Q: What does DFT-HSE06 give for interstitial hydrogen in amorphous indium germanium oxide (In:Ge = 5:1) (155-atom sample no. 3, Fermi level at the conduction band minimum, against ½H2) (remark: a learned potential made the glass; not checked against measurements)?
A: The formation energy at the most stable site (charge +1) is -1.23 eV, the formation energy at the most stable site (charge -1, counting only the hydride at -1) is 1.01 eV and the formation energy at the most stable site (charge -1, as a hydroxyl beside two trapped electrons) is 0.18 eV.